DFT results

Calculations on LiMnBi (P4/nmm) with DFT-LDA yield a net magnetic moment μ of 0.00 Bohr magnetons per atom.